DFT results

Q: What does hybrid DFT (HSE06) give for Li4ZnTeO6 (space group Fddd)?
A: The calculated band gap Eg is 4.4 eV.

Q: What does DFT (r2SCAN) give for Zr36Cd15In3N19 (space group P-6m2)?
A: The calculated band gap Eg is 0.0 eV.

Task: estimate the hybrid DFT (HSE06) result for orthorhombic As2 Ga1 Ru3 (space group P212121).
Answer: calculated band gap Eg 0.0 eV

Task: estimate the DFT (r2SCAN) result for orthorhombic Al1 F15 Mg2 O1 Zn5 (space group Pmm2).
Answer: calculated band gap Eg 3.1 eV

Task: estimate the hybrid DFT (HSE06) result for cubic Ac2 O7 Pb2 (space group Fd-3m).
Answer: calculated band gap Eg 1.8 eV

Q: What does DFT (r2SCAN) give for cubic B6 O12 Te1 Zn4 (space group I-43m)?
A: The calculated band gap Eg is 5.1 eV.

Task: estimate the DD-r2SCANH with spin-orbit coupling result for orthorhombic YF3 (space group Pnma).
Answer: calculated band gap Eg 13.1 eV

Task: estimate the r2SCAN0 result for AlF3 (space group Pm-3m).
Answer: calculated band gap Eg 11.6 eV
As measured, AlF3 (R-3c) has a band gap of 11.0 eV (approximate value).